First-principles data

formula; symmetry; system; theory; remark; result
zinc-blende AlP; F-43m; Mo_Al; r2SCAN with HSE06 band edges; a charge may not be stable; lowest thermodynamically stable charge state -1 e
Co on Zn(0001) in pseudomorphic registry; -; 3-ML overlayer; r2SCAN+rVV10; -; "electronic work function (EWF) 4.85 eV; nearest-neighbor distance from the first layer to substrate Zn 2.57 Å; QTAIM (Bader) charge per atom of the first layer -0.02 e; absolute value of the Hirshfeld-projected spin moment per atom, top layer 1.91 Bohr magnetons; surface d-band center vs. E_F, top layer -1.73 eV"
a-HfO2 and a-SiO2 between two TiN(001) electrodes (+1.7 O/nm²); -; "Hf atom (bonded to 6 O at 2.01 to 2.44 Å and 1 N at 2.33 Å; 2.5 Å into the amorphous HfO2 from the electrode's outer plane) in a stack"; PBEsol ΔSCF on r2SCAN geometries; "atoms' shifts narrowly missed their lab check; one small model of the interface; a final state screened by an electron from the metal, up to 1 eV under the poorly screened one; the oxide's binding energies are probably too high"; ΔBE (Hf 4f, Fermi-referenced solid minus vacuum-referenced HfF4 gas) -8.28 eV
In-Ga-Zn oxide (amorphous, 1:3:6 metal atomic ratio); -; 84 O atoms, defect-free, melt-quenched sample 3; r2SCAN with semicore states; "such values missed their lab check; a learned potential made the glass"; "¹⁷O C_Q magnitude averaged over all sites 3.79 MHz; ⟨abs(C_Q)⟩ of ¹⁷O over the 42 sites with 3 metal–O bonds each 4.85 MHz; ⟨abs(C_Q)⟩ of ¹⁷O over the 42 sites with 4 metal–O bonds each 2.72 MHz"
clean Co(0001); -; "reaction MoO2Cl2 → MoO2Cl* + Cl* at a full inhibitor layer of acetic acid (bound by AcOH → C2H3O2* + ½ H2; 6.8 per nm²), less one molecule per cell,, 1.47 nm² supercell, gas pressure 10 Pa"; transition-state theory on rev-vdW-DF2//r2SCAN+rVV10; "not checked against measurements; the inhibitors move aside, over an unknown barrier; with estimated vibrations"; "Arrhenius E_a of the reaction from the adsorbed state at 400 °C 0.22 eV; log10 of the first-order rate constant for reaction of the adsorbed species, in s⁻¹, at 400 °C 11.6; common logarithm of the rate coefficient for the reverse process (per second) at 400 °C 10.9; log10 of the site-normalised forward rate (s⁻¹) at 400 °C, reverse step neglected 4.2"
CH3NC(CH2)NCH3(ads) → CH3NCNCH3(ads) + CH2(ads) on CoSi2(111) (Si termination, Si precoverage 16.1 nm⁻²); -; supercell area of 1.12 nm²; rev-vdW-DF2; not checked against measurements; ΔE_r (each adsorbed species calculated separately) 1.13 eV
wz-AlN:In,Y with 8.33% In and 8.33% Y as percentages of all cation sites; -; stress-free, Al40In4Y4N48 SQS supercell, one configuration; DFT-PBEsol; the same calculation in r2SCAN+rVV10 missed its lab check; k_t² 8.0 %
an extra Cu atom in amorphous HfAl2O5; -; charge +1, Fermi level at mid-gap, mean over cells' lowest sites; HSE06 on r2SCAN geometries; "not checked against measurements; a learned potential made the glass; the glass settled further in some cells"; solution energy relative to a free copper atom -2.54 eV
the reaction Zr(N(CH3)2)(Cp)* → Zr(N(CH3)2)* + (Cp)* on Si-terminated ZrSi2(021) (axes c < a < b); -; -; r2SCAN+rVV10//rev-vdW-DF2; "the same calculation in rev-vdW-DF2 missed its lab check; the barrier may be too low, as DFT didn't follow the whole path; a much lower path may exist"; activation barrier relative to the adsorbed reactant 1.95 eV
free-standing (101) slab of polar orthorhombic (Pca21) Hf0.5Zr0.5O2 with 8 cation layers; -; polar axis c, Hf and Zr in alternate planes, at +3% biaxial strain, with 1 × (OH⁻ added on the positive face and H⁺ added on the negative face) per 39 Å² cell; HSE06 on r2SCAN+rVV10 geometries; "this method missed its lab check; sensitive to the arrangement of H; the k-mesh can miss a band edge"; "ionization energy (IE) from the bulk VBM at the face with positive polarization charge 8.31 eV; depth of the bulk valence band maximum below the vacuum level of the negative polar face 6.43 eV"
Hf–O bond-breaking reaction of Hf(OH)3-OHf(OH)3 (HfO2 cluster model) in water with NH2OH as the O-nucleophile; -; extra explicit waters: 3, etchant: 1 M, path: new group binds to the metal first; ωB97M-V/SMD//B3LYP-D4; "this method missed its lab check; the metal has fewer neighbors than in many solids, so may react far more easily than its film; the metal may hold too few waters; ωB97M-V's barriers on metals are below measured ones; forms with a further bridge, which can be much lower, were left out"; "largest free energy barrier at 25 °C measured from the reactants or any preceding on- or off-pathway minimum 77.7 kJ/mol; log10 of the per-bond transition state theory rate in s⁻¹ at 25 °C in 1 M etchant -0.8"
otherwise H-terminated Si(110); -; band of the Si-H stretch of SiH bonded to three Si (2 modes per cell) at the reacting site before the step Si2H6(g) → SiH3* + SiH3* (at two bonded surface atoms (bare Ge and bare Ge)), 1.3 nm² surface cell; rev-vdW-DF2; -; harmonic vibrational frequency (intensity-weighted average) 2063 cm⁻¹
monoclinic HfO2; P21/c; C on O's site, on the O site with 4 Hf neighbours at a mean 2.20 Å, net spin 1 μB at charge +1 and 0 μB at charge 0, in a metastable form at charge +1; DFT-HSE06; "one charge is never the lowest (negative U); such values missed their lab check"; "lattice relaxation energy in charge state +1, starting from the relaxed structure of charge state 0 1.21 eV; Huang–Rhys factor in charge state +1, starting from the geometry of charge state 0 34; ħΩ (charge +1, +1/0 configuration coordinate) 31 meV; lattice relaxation energy in charge state 0, starting from the relaxed structure of charge state +1 1.19 eV; Huang–Rhys factor in charge state 0, starting from the geometry of charge state +1 34; ħΩ (charge 0, +1/0 configuration coordinate) 30 meV"
a-SiO2 surface at a coverage of 4.1 F nm⁻²; -; etch step (*O)2SiF2 + CH3F(g) → (*O)SiF3 + *OCH3 (CH3F breaking the Si-O back bond), at the Si atom initially bonded to two F (1.56, 1.58 Å) and two O (1.60, 1.61 Å), 1.61 Å bond cleaved, 1.45 nm² surface cell; HSE06-D3(BJ)//r2SCAN+rVV10 with a ωB97M-V cluster correction; "not checked against measurements; one patch of a glass that a learned potential made; one site of one small amorphous model; the surface is metastable, as it has a lower form"; "energy of adsorption before reaction (negative = favourable) -0.29 eV; ΔE_rxn from isolated reactants to product -0.29 eV"
the aqueous cleavage of the Si-N bond of Si(OH)3-NHBH2 (a cluster model of SiBN) by water (helped by H3PO4); -; 3 further explicit waters, etchant at 1 mol/L, direct path with no adduct; PBE0-D3(BJ)/SMD//B3LYP-D4; this method missed its lab check; "Gibbs free energy of association of the separated reactants into the reactant complex at 25 °C 17.5 kJ/mol; ΔG(separated reactants → TS, 25 °C) for concerted Si–O formation and Si–N cleavage 96.9 kJ/mol; Gibbs energy ΔG of the post-reactive complex relative to the reactants at infinite separation (25 °C) -18.8 kJ/mol"
the aqueous cleavage of the Hf-O bond of Hf(OH)3-OZr(OH)3 (a cluster model of doped or mixed HfO2) by acid hydrolysis with H3O⁺; -; 3 further explicit waters, etchant at 1 mol/L, hydrolysis; ωB97M-V/C-PCM//B3LYP-D4; "this method missed its lab check; the metal has fewer neighbors than in many solids, so may react far more easily than its film; the metal may hold too few waters; ωB97M-V's barriers on metals are below measured ones; forms with a further bridge, which can be much lower, were left out"; "Gibbs energy of activation at 25 °C taken as the largest increase from the reactants or any preceding minimum 88.9 kJ/mol; log10 of the per-bond transition state theory rate in s⁻¹ at 25 °C in 1 M etchant -2.8"
Ge-Si bond-breaking step in wet etching of SiGe (modeled by the GeF3-SiH3 cluster) by liquid water; -; 3 additional explicit water molecules, pure water, associative mechanism; PBE0-D3(BJ)/SMD//B3LYP-D4; this method missed its lab check; "Gibbs free energy of association of the separated reactants into the reactant complex at 25 °C 19.2 kJ/mol; Gibbs free energy change for forming the intermediate adduct from the separated reactants at 25 °C 11.0 kJ/mol; ΔG‡ of TS2 (Ge–Si scission with 2 H transfers, 25 °C) measured from the separated reactants 180.7 kJ/mol; Gibbs energy ΔG of the post-reactive complex relative to the reactants at infinite separation (25 °C) 8.2 kJ/mol"
zinc blende Ga0.75Sc0.25N with compensating cation and N vacancies on 2.08% and 2.08% of their respective sites; -; stress-free, Ga35Sc12N47 SQS supercell, one configuration; HSE06 on r2SCAN+rVV10 geometries; this method missed its lab check; theoretical E_gap (counting any defect levels) 1.75 eV
fifth transition state in the aqueous cleavage of the Si-N bond of Si(NH2)2(OH)-N(SiH3)2 (a cluster model of silicon nitride) by HF with H3O⁺; -; "3 further explicit waters, etchant at 1 mol/L, its parts already together, associative path; at this point: 2 H transfers"; ωB97M-V/SMD//B3LYP-D4; -; "Wiberg bond index of the Si–N bond to the leaving group 0.54; IAO net charge q(Si) of the central atom 1.78 e; net atomic charge of the leaving N from IAO population analysis -1.26 e"
charge-compensated Al-doped tetragonal ZrO2 (P42/nmc) with Al on 6.25% of cation sites and vacancies on 1.56% of O sites; -; epitaxially strained to the (001) plane of the polar phase at +1% biaxial strain, in its own lowest-energy orientation, single Zr30Al2O63 SQS; DFT (LDA); "not checked against measurements; the tetragonal cell is distorted, and is tetragonal only on average"; one third of the trace of the optical dielectric tensor 5.33
O-deficient site (V_O) with 2 H added, close to the a-Al2O3/a-InGaZnO4 interface; -; a-InGaZnO4 side of interface 2, d = 2.5 Å; HISS; "one site in one model; shallow levels aren't counted; the passivant doesn't stay bonded at the defect; includes a wider rearrangement of the stack"; "stable defect charge at E_F − E_V = 0, with E_V that of a-InGaZnO4 4 e; equilibrium defect charge in the n-type limit, E_F = E_C of amorphous InGaZnO4 2 e"
Si-Si cleavage reaction between F⁻(aq) and the Si(SiH3)(OH)F-SiH3 cluster model of silicon; -; 3 added explicit waters, c(etchant) = 1 mol/L, along the associative path; r2SCAN-D4/SMD//B3LYP-D4; this method missed its lab check; "Gibbs free energy of association of the separated reactants into the reactant complex at 25 °C 10.4 kJ/mol; Gibbs free energy of the first intermediate (adduct) relative to the separated reactants at 25 °C 1.8 kJ/mol; G(TS2) − G(separated reactants) for the Si–Si bond-breaking step at 25 °C 40.3 kJ/mol; relative Gibbs energy ΔG of INT2 (bond cleaved, incoming group bound to the central atom, 25 °C, separated reactants as zero) 26.5 kJ/mol; Gibbs energy ΔG of transition state 3 (involving 2 hydrogen transfers) at 25 °C referenced to the reactants at infinite separation 27.5 kJ/mol; Gibbs energy ΔG of the post-reactive complex relative to the reactants at infinite separation (25 °C) -107.1 kJ/mol"
single-atom Cl adsorbate on the Si termination of tetragonal WSi2(112); -; -; RPBE//rev-vdW-DF2; the same calculation in rev-vdW-DF2 missed its lab check on binding energies; "harmonic free energy of adsorption at 10 Pa and 200 °C -2.51 eV; harmonic free energy of adsorption at 10 Pa and 300 °C -2.31 eV; harmonic free energy of adsorption at 10 Pa and 400 °C -2.11 eV"
loss of F⁻ from gaseous AsF2⁻ to give AsF; -; -; ωB97M-V//ωB97X-D3(BJ); not checked against measurements; ΔE_diss(0 K) 2.40 eV